Bi8 Ga14 O36 Ru1 Ti1 [P2]
functional: r2SCANh
calculated band gap in the presence of spin-orbit coupling: 1.72 eV
density: 7.16 g cm⁻³
ΔE vs. competing phases: 11 meV per atom

C27 Ca26 Se9 Zr1 [P-6m2]
functional: B3LYP
calculated band gap in the presence of spin-orbit coupling: 1.56 eV
density: 2.95 g cm⁻³
ΔE vs. competing phases: 112 meV per atom

Mg5 O30 Rh1 Sn11 Tl1 [Cm]
functional: HSE06 hybrid DFT
calculated band gap in the presence of spin-orbit coupling: 1.87 eV
density: 5.86 g cm⁻³
ΔE vs. competing phases: 73 meV per atom

Al6 Bi1 Li1 O32 V8 [R3]
functional: HSE06 hybrid DFT
calculated band gap in the presence of spin-orbit coupling: 3.01 eV

Bi24V2O41 [C2]
functional: HSE06 hybrid DFT
calculated band gap in the presence of spin-orbit coupling: 2.57 eV

BiMg16Sb7N24 [Pm]
functional: r2SCANh
calculated band gap in the presence of spin-orbit coupling: 2.46 eV
density: 4.58 g cm⁻³
ΔE vs. competing phases: 48 meV per atom

Cu4 La4 O4 S3 Se1 [P4mm]
functional: HSE06 hybrid DFT
calculated band gap in the presence of spin-orbit coupling: 2.82 eV

Al3 B8 Ce1 In4 O24 [R-3]
functional: HSE06 hybrid DFT
calculated band gap in the presence of spin-orbit coupling: 2.88 eV
density: 4.87 g cm⁻³
ΔE vs. competing phases: 67 meV per atom

Pr7BiO8I8 [P4mm]
functional: HSE06 hybrid DFT
remark: 4f levels left out
calculated band gap in the presence of spin-orbit coupling: 3.66 eV

Ga15 In16 P31 Si2 [Pm]
functional: r2SCANh
calculated band gap in the presence of spin-orbit coupling: 1.42 eV
density: 4.45 g cm⁻³
ΔE vs. competing phases: 42 meV per atom

ZrSnO3 [P21/c]
functional: HSE06 hybrid DFT
calculated band gap in the presence of spin-orbit coupling: 3.00 eV
ΔE vs. competing phases: 53 meV per atom

Al15 Ir1 O40 Ti8 [P1]
functional: HSE06 hybrid DFT
calculated band gap in the presence of spin-orbit coupling: 2.65 eV
density: 4.12 g cm⁻³
ΔE vs. competing phases: 38 meV per atom

Ge15 O32 Os1 [C2]
functional: r2SCANh
calculated band gap in the presence of spin-orbit coupling: 1.62 eV
density: 6.78 g cm⁻³
ΔE vs. competing phases: 49 meV per atom

Ag1 Ba11 Lu23 O48 Sr1 [Pm]
functional: HSE06 hybrid DFT
calculated band gap in the presence of spin-orbit coupling: 1.58 eV

Al31Bi2Sb15As16 [P1]
functional: HSEsol
calculated band gap in the presence of spin-orbit coupling: 0.75 eV
density: 4.30 g cm⁻³
ΔE vs. competing phases: 51 meV per atom

Be32NiTe32 [R3m]
functional: HSE06 hybrid DFT
calculated band gap in the presence of spin-orbit coupling: 1.89 eV

Ca6La5AuGa18O6S36 [P1]
functional: HSE06 hybrid DFT
calculated band gap in the presence of spin-orbit coupling: 1.81 eV
density: 3.78 g cm⁻³
ΔE vs. competing phases: 24 meV per atom

Mg38 O39 Pb1 [I4/m]
functional: HSE06 hybrid DFT
calculated band gap in the presence of spin-orbit coupling: 4.14 eV

Na3La4AgTe8 [R3m]
functional: HSE06 hybrid DFT
calculated band gap in the presence of spin-orbit coupling: 1.57 eV

Cu16 Mg8 Ru1 S8 Se24 Si7 [Cm]
functional: r2SCANh
calculated band gap in the presence of spin-orbit coupling: 1.30 eV
density: 4.51 g cm⁻³
ΔE vs. competing phases: 31 meV per atom

Ag1 Cl24 Li6 Pb8 [C2]
functional: HSEsol
calculated band gap in the presence of spin-orbit coupling: 1.37 eV
density: 4.15 g cm⁻³
ΔE vs. competing phases: 64 meV per atom

Y15AuTi15MoO56 [R-3m]
functional: HSE06 hybrid DFT
calculated band gap in the presence of spin-orbit coupling: 1.69 eV

Mg11Hg4PdTe16 [I-42m]
functional: HSEsol
calculated band gap in the presence of spin-orbit coupling: 0.60 eV
density: 5.11 g cm⁻³
ΔE vs. competing phases: 62 meV per atom

Be1 La1 Mg1 N4 P1 [P1]
functional: HSE06 hybrid DFT
calculated band gap in the presence of spin-orbit coupling: 3.72 eV
ΔE vs. competing phases: 33 meV per atom